Simulation summary

## tetragonal Al6GaAs7 (space group I-4m2)
PET-OMat-S+D3(BJ) (machine-learned potential) results
enthalpy of formation: -0.39 eV/atom

## HfTaN2 (space group C2)
r²SCAN results
enthalpy of formation: -1.52 eV/atom